pyrochlore Sc2Si2O7 (Fd-3m), +4.5% shear strain between [001] and [110]
functional: PET-OMat-S (machine-learned potential)
strain energy per atom: 7.417 meV/atom
shear stress τ: 5.628 GPa